The (100) facet of SrB4S7 (Pmn2_1, no. 31) (top layer SrS, then BS2, from the bulk band edges) was studied in HSE, where its conduction band minimum below the vacuum level equals 1.46 eV.
The (110) facet of Cs2Al2As2O7 (Imm2, no. 44) (top layer a half-occupied layer of CsO2, then As) was studied in r²SCAN, where its position of filled surface states above the valence band edge equals 1.12 eV, its bulk CBM minus lowest unoccupied surface-state energy equals 1.77 eV and its directionally averaged tensile surface stress equals 0.7 N/m.
Within r2SCAN with HSE06 band edges, the zinc vacancy in HgZnS2 (Pmn2_1, no. 31) is found to have a (+2/0) charge transition level above the VBM of 0.31 eV, a (+2/0) charge transition level below the CBM of 1.18 eV, a (0/-2) charge transition level above the VBM of 0.62 eV and a (0/-2) charge transition level below the CBM of 0.87 eV.
Within r2SCAN+rVV10, the (100) surface of BaCdSbF (P4/nmm) (ending in BaCdSbF over BaCdSbF, from the bulk band edges) is found to have an ionization potential (IP) of 3.47 eV.
Within HSE, iron at the gallium position complexed with carbon at the oxygen position in β-gallium oxide (C2/m, no. 12) is found to have an E_b for Fermi level in the middle of the gap (positive means attraction) of 0.26 eV, an E_b for Fermi level at the conduction band minimum (positive means attraction) of -0.47 eV and an E_b for neutral defects (positive means attraction) of -0.17 eV.
The (010) facet of CaYCuSe2S (Cmcm, no. 63) (top layer Ca, then 2 Se) was studied in r²SCAN, where its Ca surface-atom displacement along the outward normal, referenced to the slab center equals -0.79 Å.
Within HSE, Al vacancy in Cu2AlBSe4 (I-4) (remark: further charges may be stable) is found to have a (-1/-2) charge transition level above the VBM of 0.94 eV, a (-1/-2) charge transition level below the CBM of 1.70 eV, a (-2/-3) charge transition level above the VBM of 1.46 eV and a (-2/-3) charge transition level below the CBM of 1.17 eV.
Within r²SCAN, a random solid solution of ZnAlGaO4 (Fd-3m, no. 227) is found to have an atomic volume of 9.9 Å³ per atom.
Within r2SCAN with HSE06 band edges, the antimony vacancy in half-Heusler YPdSb is found to have a (+1/0) charge transition level above the VBM of 0.21 eV and a (+1/0) charge transition level below the CBM of 0.23 eV.
The germanium vacancy in pyrite-type GeN2 was studied in r2SCAN with HSE06 band edges, where its unpaired-spin count for q = -1 equals 3, its unpaired-spin count for q = -2 equals 2, its unpaired-spin count for q = -3 equals 1 and its unpaired-spin count for q = -4 equals 0.00.
The (10-11) facet of InSiO3 (P-31m, no. 162) (top layer O, then O and In) was studied in r²SCAN, where its O surface-atom displacement along the outward normal, referenced to the slab center equals 0.01 Å.
The (10-10) facet of NiRh3Ga2 (P-3m1, no. 164) (top layer a half-occupied layer of NiRh, then RhGa) was studied in r²SCAN, where its atom-projected moment m of the Ni atoms closest to the surface equals 1.05 Bohr magnetons and its atom-projected moment m of the Rh atoms closest to the surface equals 0.38 Bohr magnetons.
Within r²SCAN, the (10-11) facet of Y8CuAl3 (P6_3mc, no. 186) (top layer Cu, then Y3Al) is found to have a WF of 3.43 eV.
Cadmium at the gallium position complexed with beryllium at the gallium position in wurtzite gallium nitride was studied in HSE, where its E_b for Fermi level in the middle of the gap (positive means attraction) equals -0.37 eV, its E_b for Fermi level at the conduction band minimum (positive means attraction) equals -0.37 eV and its E_b for neutral defects (positive means attraction) equals 0.38 eV.
Within r2SCAN with HSE06 band edges, Si on Y's site in cubic Y2O3 (Ia-3) (site 24d at 0.28 0 0.25) is found to have an unpaired-spin count for q = +1 of 0.00 and an unpaired-spin count for q = 0 of 1.
F on O's site next to N on O's site in rutile GeO2 (P42/mnm) was studied in HSE (remark: F_O–N_O(+6) may not be converged; F_O–N_O(+4) may not be converged; the host may rearrange around F_O–N_O(+6)), where its (+6/+4) charge transition level above the VBM equals 0.04 eV and its (+6/+4) charge transition level below the CBM equals 3.70 eV.
The hydrogen interstitial complexed with magnesium at the silicon position in α-quartz silica (P3_221, no. 154) was studied in r²SCAN (remark: Mg_Si–H_i(-3) is lower with its parts further apart; the host may rearrange around Mg_Si–H_i(-3); Mg_Si–H_i(-3) may not be converged), where its (-1/-3) charge transition level above the VBM equals 6.63 eV.
An isolated Ba impurity in face-centered cubic platinum was studied in r²SCAN (remark: it replaces Pt), where its ΔH_sol (elemental solute reference) equals 1.45 eV, its ΔH_soln (at solute saturation) equals 4.85 eV, its solute misfit volume equals 15.4 Å³ per solute atom and its strongest solute–vacancy binding energy among neighboring sites equals 1.33 eV.
Within r2SCAN with HSE06 band edges, magnesium at the lanthanum position in orthorhombic lanthanum indate (in the growth that favours it most) is found to have a formation energy with the Fermi level at midgap of 1.24 eV.
Within r2SCAN+rVV10, ZnNi2Te3 (P2_1/m, no. 11) is found to have a d_interlayer (bulk) of 6.79 Å and a closest atomic contact between neighboring layers of 3.71 Å.
Sulfur at the nitrogen position in SrMgP3O2N5 (P2_1/c, no. 14) (site 4e at 0.01 0.7 0.8, in the growth that favours it most) was studied in r2SCAN with HSE06 band edges, where its defect formation energy of the +1 charge state for E_F at the valence band edge equals 0.13 eV, its defect formation energy of the 0 charge state for E_F at the valence band edge equals 4.17 eV and its defect formation energy of the -1 charge state for E_F at the valence band edge equals 7.86 eV.
The (101) facet of lanthanum hypophosphite (P-1, no. 2) (top layer H (out of H2O), then PO, H, H, H, HO (out of H2O) and PO, from the bulk band edges) was studied in HSE, where its ionization potential (IP) equals 7.32 eV.
Within HSE, the hydrogen interstitial in ZnMo2O7 (P2_1, no. 4) is found to have a (+1/0) charge transition level above the VBM of 3.39 eV and a (+1/0) charge transition level below the CBM of 1.46 eV.
The (111) facet of NiCo5S8 (F-43m, no. 216) (top layer Co, then 3 S) was studied in r²SCAN, where its WF equals 5.46 eV.
Within HSE, interstitial N next to interstitial O in 4H-SiC (P63mc) (remark: N_i–O_i can rearrange into a lower defect) is found to have a metastable (0/-1) charge transition level above the VBM of 1.29 eV and a metastable (0/-1) charge transition level below the CBM of 1.85 eV.
The (001) surface of Cu2GaAlSe4 (I-42m) (ending in half a plane of Cu over 2 Se) was studied in r²SCAN, where its directionally averaged tensile surface stress equals 0.0 N/m.
Within RPA+ on HSE06's orbitals, diffusion of hafnium-site zirconium via hafnium vacancies in monoclinic hafnium oxide (-4 charge state) (remark: this method missed its lab check) is found to have a migration barrier along [0 0 1] of 3.25 eV.
Within r²SCAN, the (10-11) facet of corundum-type Mg4Nb2O9 (top layer O (out of 3 O), then Mg (out of Mg2Nb), O (out of 3 O), 2 O (out of 3 O), MgNb (out of Mg2Nb), 2 O (out of 3 O) and Mg2Nb, from the bulk band edges) is found to have an ionization potential (IP) of 6.97 eV.
Within HSE, chlorine at the oxygen position in rooseveltite (bismuth arsenate) (site 4e at 0.16 0.5 0.24) is found to have a (+1/-1) charge transition level above the VBM of 3.24 eV and a (+1/-1) charge transition level below the CBM of 1.58 eV.
Within r2SCAN with HSE06 band edges, copper at the beryllium position in LiBeP (P4/nmm, no. 129) is found to have a (0/-1) charge transition level above the VBM of 0.22 eV and a (0/-1) charge transition level below the CBM of 1.55 eV.
The (110) facet of hafnium disulfide (Fd-3m, no. 227) (top layer a half-occupied layer of HfS2, then HfS2, from the bulk band edges) was studied in HSE, where its conduction band minimum below the vacuum level equals 5.45 eV.
Within r2SCAN with HSE06 band edges, the hydrogen interstitial in La3CuSiS7 (P6_3, no. 173) is found to have a (+1/-1) charge transition level above the VBM of 1.49 eV and a (+1/-1) charge transition level below the CBM of 1.18 eV.